DFT results

r²SCAN+rVV10 gives the band of the Sn-O stretch of OH bonded to Sn (one mode per cell) at the reacting site after the step Sn-O-H* + HfCl4 → Sn-O-HfCl3* + HCl (earlier: SnCl4 binds at O-H and loses Cl as HCl, then H2O replaces the grafted group's Cl with OH, releasing HCl (three times)) on α-cristobalite SiO2(101) with 4.9 single silanols per nm² (1.6 nm² cell) (remark: the product may have lower forms) an average length of the stretching bonds of 1.953 Å, a Cartesian harmonic force constant k coupling the two atoms along their bond of 18.9 eV/Å² and a relative contribution of the named vibration to the band of 32 %.